Computed values

At the r²SCAN level, a neutral Bi vacancy in Bi5Ru2O12 (C2/m) (site 4i at 0.31 0 0.15, Bi-rich) shows an E_f of 3.89 eV.